At the r²SCAN level, interstitial Ti at a vacancy Frank partial dislocation in silicon (Si) (space group Fd-3m, #227) (Burgers vector 1/3⟨111⟩, line along ⟨110⟩, fault plane (111), core structure: 5/7 ring, with every atom fourfold, one defect per 15.4 Å of line) (remark: not checked against measurements; an electronic state is unsure) shows an ε(+1/0) − E_VBM,bulk at the core of 0.27 eV and a +1/0 charge-state transition energy in the bulk crystal, away from the dislocation, referenced to the bulk valence band edge of 0.69 eV. According to r2SCAN+rVV10, Li on the Sb site in stibnite antimony trisulfide (Wyckoff 4c, CN = 6 (S), d_avg = 2.84 Å) has a d_NN(Li–S) at q = 0 of 2.45 Å, an off-centre displacement of the Li atom at charge 0 of 0.38 Å, a d_NN(Li–S) at q = -2 of 2.47 Å and an off-centre displacement of the Li atom at charge -2 of 0.54 Å. According to HSE06 on r2SCAN geometries, an In atom (bonded to 6 O; 3.75 Å from the defect) at interstitial H (charge -1; as H on metal; nearest metals Zn at 1.9 Å, In at 1.9 Å, In at 2.1 Å, In at 3.1 Å and In at 3.2 Å) in amorphous In-Ga-Zn oxide (In:Ga:Zn = 3:1:1) (remark: such values missed their lab check, which had only other elements; a learned potential made the glass; usually not the lowest form at this charge; includes a lasting rearrangement of the glass) has a C_Q (e²qQ/h) of ¹¹⁵In of 243 MHz. According to DD-r2SCAN, Ca on the Ga site complexed with Be on the Ga site in wurtzite gallium nitride (space group P63mc, #186) (total magnetic moment 1 μB for q = +1 and 0 μB for q = 0) (remark: such values missed their lab check) has a vertical emission energy for radiative electron capture at charge state +1 of 1.90 eV and a vertical photoionization energy for hole emission from charge state +1 of 1.79 eV. According to GGA-PBEsol, layered hexagonal (held flat) AlN with Zn on 16.7% of the cation sites and Si on 16.7% of the cation sites (clamped to the wurtzite phase's (0001) plane at -2% biaxial strain, one quasi-random Al32Zn8Si8N48 cell) (remark: not checked against measurements) has an energy referenced to the wurtzite film of 599.0 meV per formula unit. According to DD-RSH-CAM, Cd on the C site in silicon carbodiimide nitride (Si2CN4) (space group Aea2, #41) (remark: a further charge may be stable) has a minimum stable charge q_min of -2 e. At the harmonic transition-state theory on optB88-vdW//rev-vdW-DF2 level, cleavage of Ta(CH3)3Cl2* into Ta(CH3)3Cl* + Cl* on an Al3Ta(110) slab terminated by Al and pre-covered by 7.2 CH3 per nm² (supercell area of 1.4 nm²) (remark: the same calculation in rev-vdW-DF2 missed its lab check on clean surfaces' barriers; the layer has a lower arrangement that the search missed; only an estimate, as no saddle converged; may be too fast, as any rise to the separated fragments isn't counted) shows a base-10 logarithm of the forward reaction rate constant in s⁻¹ at 200 °C of -6.0, a base-10 logarithm of the forward reaction rate constant in s⁻¹ at 300 °C of -2.9, a base-10 logarithm of the forward reaction rate constant in s⁻¹ at 400 °C of -0.7 and a log₁₀ of the reaction probability per gas-surface collision at 300 °C, without blocking by the layer of -16.2. At the LAK on r2SCAN geometries level, an O atom (neighbours Ga at 1.79 Å (which has 4 O), In at 2.09 Å (6 O), In at 2.17 Å (5 O); 2.4 Å from the defect) at interstitial H (charge -1; as H on metal; nearest metals In at 1.7 Å, In at 2.1 Å, In at 2.9 Å, Ga at 3.0 Å and In at 3.6 Å) in amorphous In-Ga oxide (In:Ga = 3:1) (remark: such values missed their lab check; a learned potential made the glass; usually not the lowest form at this charge; includes a lasting rearrangement of the glass) shows a ¹⁷O QCC (C_Q) of 4.74 MHz and an electric field gradient asymmetry parameter of 0.66. According to DLPNO-CCSD(T)/CBS//B3LYP-D4 plus ωB97M-V/SMD solvation, the aqueous cleavage of the Si-O bond of Si(CH3)2-O in the ring Si(CH3)2O(SiH2O) (a cluster model of a low-k organosilicate) by acid hydrolysis with H3O⁺ (associative attack at 1 molar etchant, with 3 more water molecules included explicitly) (remark: this method missed its lab check; probably too high, as the hydronium must stay beside the bond) has a Gibbs energy change ΔG for forming the prereaction complex from the separated reactants at 25 °C of 39.4 kJ mol⁻¹, a first transition-state free energy referenced to the reactants at infinite separation (silicon–oxygen bond formation, 25 °C) of 50.7 kJ mol⁻¹, a free energy of the adduct intermediate relative to the isolated reactants at 25 °C of 50.6 kJ mol⁻¹, a ΔG_TS2 (Si-O breaking + H transfer, T = 25 °C, relative to the free reactants) of 53.5 kJ mol⁻¹ and a Gibbs free energy of the product complex relative to the separated reactants at 25 °C of -54.3 kJ mol⁻¹. At the HSE06 on r2SCAN geometries level, an O atom (bonded to 2 In, 1 Ga and 1 Zn; 2.96 Å from the defect) at an O vacancy (charge 0; the missing O was bonded to 2 Ga and 1 Zn; nearest metals Ga at 1.3 Å, Zn at 1.9 Å, Ga at 2.7 Å, Zn at 2.8 Å and In at 3.4 Å) in amorphous 2:1:2 indium-gallium-zinc oxide (remark: such values missed their lab check; a learned potential made the glass; includes a lasting rearrangement of the glass) shows a ¹⁷O QCC (C_Q) of 2.52 MHz. According to RPBE//r2SCAN+rVV10, the reaction N2H4(g) → NH2* + NH2* (dissociative adsorption; NH2 goes to the In rest atom and NH2 to the In adatom) at an adatom and the nearest rest atom (bare In and bare In) on 2×2 In adatom structure of clean InN(0001) (1.30 nm² supercell) (remark: not checked against measurements; its electronic state is in doubt) has an adsorption energy of the reactant before it reacts (negative values mean binding) of -1.35 eV and a ΔE_rxn from the separated reactants to the product of -2.77 eV. According to RPBE, a single Ti adatom on Al(111) under 3% of biaxial tension (remark: the same calculation in r2SCAN+rVV10 missed its lab check on metal adatoms) has an atomic adsorption energy with respect to the isolated atom (negative means binding) of -3.066 eV.